compound & symmetry & system & functional & result \\
\hline
α-WC & - & (11$\bar{2}$0)-plane biaxial strain: -3% & r2SCAN+SOC & density of states within about 0.2 eV of the Fermi energy 0.135 states/eV per atom; ΔE vs. the undeformed cell 56.51 meV atom⁻¹; average in-plane normal stress (+ tensile, − compressive) -29.85 GPa \\
Sn$_2$SeS$_3$ & R$\bar{3}$m & (0001)-plane biaxial strain: +2.4% & SCAN+rVV10 & ΔE vs. the undeformed cell 8.424 meV atom⁻¹; average in-plane normal stress (+ tensile, − compressive) 2.263 GPa \\